Computed values

| Formula | Symmetry | System | Functional | Remark | Result |
|---|---|---|---|---|---|
| rhombohedral AlGaMgO₄ | R3m | germanium substitutional on aluminum, 1 of 4 replaced | r²SCAN+rVV10 | doubtful: the moment doesn't fit the electron count, so bands are partly filled on this k-mesh | M_tot per cell 0.875 Bohr magnetons; largest local magnetic moment (spin contribution) 0.270 Bohr magnetons |
| trigonal ordered AlP₀.₅As₀.₅ | P3m1 | - | HSE06@PBE | - | calculated band gap 2.40 eV |
| tetragonal ordered Si₀.₅Ge₀.₂₅Sn₀.₂₅ | P-4m2 | - | mBJ | - | calculated max. energy gap near EF 0.701 eV; calculated ε(lowest unoccupied) − ε(highest occupied) 0.701 eV |
| SrF2 | - | (110) film, about 8 Å thick | HSE06@PBE | - | calculated Eg^dir 7.566 eV |
| monoclinic Pt₃ZnNi₂ | C2/m | - | MACE-MPA-0 (machine-learned potential) | - | formation enthalpy -0.24 eV per atom |
| monoclinic Ge₄Si₃C₃ | Cm | aluminum substitutional on germanium (site 3 of 4), 1 of 12 replaced | DFT (PBEsol) | - | density of states within about 0.4 eV of the Fermi energy 0.205 states/eV per atom |
| rhombohedral ordered Ga₀.₂₅Al₀.₇₅Sb | R3m | (11-20) face, t_film = 6.5 Å | HSE06 hybrid DFT | doubtful: the step to a band edge, which was taken from another method's bands, may not hold here | CBM depth below vacuum 4.77 eV |
| cubic Li₄Al₃GaC₄ | P-43m | - | DFT (PBEsol) | - | crystallographic density Dx 3.191 g/cc; a-axis length 4.903 Å; average distance between Al and its 4 nearest neighbours 2.113 Å |
| monoclinic RuCoSi₄ | C2/m | (110) face, t_film = 10.7 Å | DFT (PBEsol) | - | vacuum work function 4.82 eV |
| monoclinic In₃Al₄PAs₆ | Cm | - | DFT (PBE) | - | volume per atom 25.5 Å³/atom |
| orthorhombic VW | Cmmm | (100) face, t_film = 9.3 Å | DFT (PBE) | - | vacuum work function 4.01 eV |
| zinc-blende hafnium(IV) carbide | - | neutral vacancy on the hafnium sublattice, supercell of 32 atoms | DFT (PBE) | doubtful: the moment doesn't fit the electron count, so bands are partly filled on this k-mesh | M_tot per cell 2.171 Bohr magnetons; largest local magnetic moment (spin contribution) 0.104 Bohr magnetons |